Formula; Symmetry; Case; Method; Remark; on-site IFC of Br (isotropic) [eV/Å²]
3C-SiC; F4̄3m; Br on the C site, in the q = +1 charge state; hybrid DFT (HSE06); from a small supercell, whose images affect the defect strongly; 13.7